Computed values

compound & system & theory & Bader charge of the reacting W atom at the transition state [e] & Bader charge of the reacting Mo atom at the transition state [e] & Bader charge of the reacting F atom at the transition state [e] \\
\hline
bare W(110) slab & reaction MoF6 → MoF5* + F* at a full inhibitor layer of acetic acid (bound by AcOH → C2H3O2* + ½ H2; 7.4 per nm²), less one molecule per cell,, simulation cell cross-section 1.48 nm² & r2SCAN+rVV10 & 0.18 & 2.81 & -0.71 \\